- amorphous HfO2 surface with an OH density of 6.7 nm⁻², reaction O-H* + HfCp(OMe)3 → O-Hf(C5H5)(OMe)2* + MeOH (HfCp(OMe)3 = (cyclopentadienyl)trimethoxohafnium) at a full inhibitor layer of butanethiol (bound by BuSH + OH* → C4H9S* + H2O; 3.3 per nm²), 1.19 nm² surface unit cell: HSE06-D3(BJ)//r2SCAN+rVV10 (remark: not checked against measurements; a surface atom is drawn up, over an unknown barrier; an unconfirmed saddle; one patch of a glass that a learned potential made) transition-state energy (relative to the separated reactants) 0.27 eV, activation barrier (from the adsorbed state) 1.04 eV, shift of the transition-state energy by the inhibitor (inhibited less uninhibited surface, each at its best site) 2.20 eV